Computed values

crystal; space group; case; functional; calculated band gap [eV]
WMoSi4; P2; +1% biaxial strain in the (001) plane; GGA-PBE; 0.00